Computed values

We ran r2SCAN+rVV10 on ordered InSb0.5As0.5 (I-42d) and found that its B/G is 2.08, its longitudinal wave speed c_L is 3.89 km/s, its transverse sound velocity is 2.10 km/s, its v_m is 2.35 km/s, its Debye temperature is 222 K and its κ_ph,min is 0.45 W m⁻¹ K⁻¹.